crystal  system  functional  remark  emission width at 0 K (electron capture at charge -1) [eV]
monoclinic hafnium(IV) oxide  substitutional mercury on the hafnium site (Hg$_\text{Hf}$), total magnetic moment 1 μB for q = -1 and 0 μB for q = -2  DD-r2SCAN  such values missed their lab check  0.48